PBEsol+DMFT gives the (110) surface of GdPd2In in Fm-3m (4.8 Å film) a largest lasting moment of a d shell in the paramagnet of 0.000 μB, a largest instantaneous moment of a d shell of 0.712 μB and a mass enhancement of the quasiparticles of 1.008.
PBEsol+DMFT gives a (010)-oriented NbFeP surface in Pnma (5.3 Å thick film) a largest lasting moment of a d shell in the paramagnet of 0.962 μB, a largest instantaneous moment of a d shell of 1.960 μB and a mass enhancement of the quasiparticles of 1.859.
PBEsol+DMFT predicts that a neutral vacant Ni site (site 2 of 3) in MgNi$_{2}$O$_{4}$ in C2/m (28-atom simulation cell) has a largest lasting moment of a d shell in the paramagnet of 1.740 μB and a largest instantaneous moment of a d shell of 1.817 μB.
PBEsol+DMFT predicts that CoNi3 in P4/mmm has a largest lasting moment of a d shell in the paramagnet of 1.060 μB, a largest instantaneous moment of a d shell of 1.677 μB and a mass enhancement of the quasiparticles of 2.358.
PBEsol+DMFT predicts that Sr2HfCoO6 in I4/mmm has a largest lasting moment of a d shell in the paramagnet of 0.990 μB and a largest instantaneous moment of a d shell of 1.530 μB.
PBEsol+DMFT predicts that a neutral Ag antisite on the Cr site in Rb$_{2}$AgCrCl$_{6}$ in Fm-3m (40-atom simulation cell) has a largest lasting moment of a d shell in the paramagnet of 3.230 μB and a largest instantaneous moment of a d shell of 3.404 μB.
PBEsol+DMFT gives a (10-10)-oriented Rh$_{2}$Co surface in P-3m1 (4.6 Å thick film) a largest lasting moment of a d shell in the paramagnet of 1.474 μB, a largest instantaneous moment of a d shell of 1.857 μB and a mass enhancement of the quasiparticles of 2.423.
PBEsol+DMFT gives a neutral vacant La site in CaLaCo$_{4}$ in F-43m (24-atom simulation cell) a largest lasting moment of a d shell in the paramagnet of 0.915 μB and a largest instantaneous moment of a d shell of 1.628 μB.
PBEsol+DMFT predicts that substitutional Mn on the S site (site 1 of 3) in ZrS$_{3}$ in P2$_{1}$/m (on 1 of 24 sublattice sites) has a largest lasting moment of a d shell in the paramagnet of 4.633 μB and a largest instantaneous moment of a d shell of 4.676 μB.
PBEsol+DMFT gives Rh$_{3}$Sn in Pm-3m a largest lasting moment of a d shell in the paramagnet of 0.090 μB and a largest instantaneous moment of a d shell of 1.231 μB.
PBEsol+DMFT gives substitutional Ta on the Cr site in 211 MAX phase Cr$_{2}$AlC (on 1 of 16 sublattice sites) a largest lasting moment of a d shell in the paramagnet of 0.508 μB and a largest instantaneous moment of a d shell of 1.991 μB.
PBEsol+DMFT predicts that Mo$_{4}$CoGaSe$_{8}$ in F-43m has a largest lasting moment of a d shell in the paramagnet of 1.528 μB and a largest instantaneous moment of a d shell of 1.838 μB.
PBEsol+DMFT predicts that a neutral Co vacancy in CoPdNi6 in Cmmm (32-atom cell) has a largest lasting moment of a d shell in the paramagnet of 1.510 μB and a largest instantaneous moment of a d shell of 1.843 μB.
PBEsol+DMFT gives CoNiCu$_{2}$ in R-3m a largest lasting moment of a d shell in the paramagnet of 0.984 μB, a largest instantaneous moment of a d shell of 1.644 μB and a mass enhancement of the quasiparticles of 2.559.
PBEsol+DMFT gives NbFeNiGa in F-43m a largest lasting moment of a d shell in the paramagnet of 0.922 μB and a largest instantaneous moment of a d shell of 1.883 μB.
PBEsol+DMFT gives a film with its surfaces parallel to the (110) planes of MoMnAs (~8 Å thick, indexed on the ordered crystal's axes, outermost Mn replaced by Cr) a largest lasting moment of a d shell in the paramagnet of 1.620 μB and a largest instantaneous moment of a d shell of 2.507 μB.
PBEsol+DMFT predicts that substitutional Pt on the Al site (next to 6 Al and 8 Ru) in Ru$_{2}$Al$_{3}$ in I4/mmm (on 1 of 15 sublattice sites) has a largest lasting moment of a d shell in the paramagnet of 0.035 μB and a largest instantaneous moment of a d shell of 1.397 μB.
PBEsol+DMFT predicts that a (10-10)-oriented Sc$_{3}$MnAl$_{3}$Si$_{2}$ surface in P-62m (17.1 Å thick film) (remark: not the ground state) has a largest lasting moment of a d shell in the paramagnet of 2.257 μB and a largest instantaneous moment of a d shell of 2.745 μB.
PBEsol+DMFT gives Ta$_{2}$MnSe$_{4}$ in P-1 a largest lasting moment of a d shell in the paramagnet of 4.061 μB and a largest instantaneous moment of a d shell of 4.139 μB.
PBEsol+DMFT predicts that HfNbTi$_{2}$O$_{8}$ in Immm has a largest lasting moment of a d shell in the paramagnet of 0.633 μB and a largest instantaneous moment of a d shell of 1.492 μB.
PBEsol+DMFT gives Mo substituting for Pb in galena (PbS) in Fm-3m (1 in 16) a largest lasting moment of a d shell in the paramagnet of 2.932 μB and a largest instantaneous moment of a d shell of 3.145 μB.
PBEsol+DMFT gives a film with its surfaces parallel to the (001) planes of FeF$_{2}$ (thickness ≈ 10 Å, H substituted for the outermost F) a largest lasting moment of a d shell in the paramagnet of 3.912 μB and a largest instantaneous moment of a d shell of 3.928 μB.
PBEsol+DMFT predicts that Al substituting for Ni in hcp Ni in P63/mmc (1 in 36) has a largest lasting moment of a d shell in the paramagnet of 0.334 μB and a largest instantaneous moment of a d shell of 1.044 μB.
PBEsol+DMFT predicts that Zr2Nb in P4/nmm has a largest lasting moment of a d shell in the paramagnet of 0.147 μB, a largest instantaneous moment of a d shell of 1.751 μB and a mass enhancement of the quasiparticles of 1.037.